gas-phase reaction SiMe3(NHSiMe3) + H2O → SiMe3(OH) + SiMe3(NH2) / transition-state theory on ωB97M-V//PBE0-D3(BJ) (remark: not checked against measurements; the barrier from the reactants' complex may be much higher) / log10 of the rate per molecule in s⁻¹ under 100 Pa of the co-reactant (200 °C) -10.8 / log10 of the rate per molecule in s⁻¹ under 100 Pa of the co-reactant (300 °C) -8.6 / log10 of the rate per molecule in s⁻¹ under 100 Pa of the co-reactant (400 °C) -7.1
Sn(NH$_2$)$_2$ + F⁺ + 2e⁻ channel in the electron ionization of gas-phase SnF(NH$_2$)$_2$ / r2SCAN-D4//ωB97X-D3(BJ) (remark: not checked against measurements) / thermochemical threshold energy at 0 K 20.89 eV
monoclinic gallium oxide, Nb atom occupying a Ga lattice site (Nb$_{\mathrm{Ga}}$), lowest-energy structure taken separately for each charge / DFT-r2SCAN (remark: the supercell may bias an open shell's anisotropy; not checked against measurements) / slope of the formation energy with tensile biaxial strain in the (001) plane (charge +1, Fermi level at the valence band top) -113 meV/% / slope of the formation energy with tensile strain under uniaxial stress along [100] (charge +1, Fermi level at the valence band top) 0 meV/%
N in place of one Ti atom 5.1 Å below the Si/Ti-terminated TiSi(210) surface, axes b < c < a, N relaxes off the site / BEEF-vdW on rescaled rev-vdW-DF2 geometries (remark: the same calculation in rev-vdW-DF2 missed its lab check on pure metals) / substitution energy (N taken from gaseous NH3 minus 3/2 H2, Ti returned to solid Ti) 4.08 eV
bare Ge(100), with buckled dimers (p(2×2)), Cl atom (in ClMoO2; bonded to Mo) of the adsorbed product of the step MoO2Cl2 → MoO2Cl* + Cl*, coverage 0.78 per nm² / PBEsol ΔSCF on r2SCAN+rVV10 geometries (remark: not checked against measurements; the product may have lower forms; less sure, as electrons probably drifted into a level that the hole pulls down) / core-level Cl 2p3/2 binding-energy shift (relative to Cl bonded to Mo in gaseous MoO2Cl2) -3.11 eV
indium-doped wurtzite GaN (33.3% of cation sites), (0001) thin film, -2% epitaxial strain, one Ga$_{32}$In$_{16}$N$_{48}$ SQS supercell, lowest unconstrained path found for ferroelectric switching of 48 f.u. / DFT-PBEsol (remark: not checked against measurements) / switching barrier 111.2 meV per formula unit
aluminum arsenide (AlAs), Co atom occupying an Al lattice site (Co$_{\mathrm{Al}}$), spin magnetic moments of 2 and 3 μB in charge states 0 and -1, respectively / DFT-r2SCAN / mass-weighted displacement ΔQ between the charge states (0/-1) 1.50 amu^½ Å / largest displacement of an atom between the charge states (0/-1) 0.05 Å
SiHCl$_3$ on the 2×1 Si(100) surface, each dimer half OH- and half H-terminated, with the OH ends all on one side of the row, coverage 0.85 × 10¹⁴ cm⁻², molecular state / HSE06-D3//r2SCAN+rVV10 (remark: not checked against measurements; at best metastable, as a reacted form is lower in r2SCAN+rVV10) / adsorption energy (negative if bound) -0.53 eV